First-principles data

compound, case, method, remark, "N 1s binding energy (referenced to the vacuum level of the adsorbate-free surface, calibrated to one measured line) [eV]"
"silanol-terminated SiO2 (α-cristobalite, (101) face) with 4.9 single ≡Si–OH sites per nm²", "N atom (in a molecule with no bond to the surface; bonded to 2 H and C; accepting an H bond from O, donating an H bond to O) of intact adsorbed MeNH2, coverage 0.61 per nm²", r2SCAN ΔSCF on r2SCAN+rVV10 geometries, "its lab check passed, but had no case like this", 405.57
"bare Ge(100), with buckled dimers (p(2×2))", "N atom (in C8H24N4Ta; bonded to 2 C and Ta; N-C 1.44 to 1.46 Å, N-Ta 2.00 Å; one of 3 alike) of reacted Ta(NMe2)5 (split into C8H24N4Ta (on Ge) and C2H6N (on Ge)), coverage 0.78 per nm²", PBEsol ΔSCF on r2SCAN+rVV10 geometries, "its lab check passed, but had no case like this; other products may be lower", 403.17